Computed values

Compound; Space group; System; Theory; Net spin on the atom (in its Voronoi cell) [electrons]
alpha-quartz SiO2; P3221; Cr on Si's site, charge +1, spin 1/2, about C2 symmetry, nucleus: Si with 4 O at 1.59 to 1.67 Å, 3.17 Å from the atom with the most spin, mean of 2 alike; DD-PBE0 on HSE06 geometries; 0.002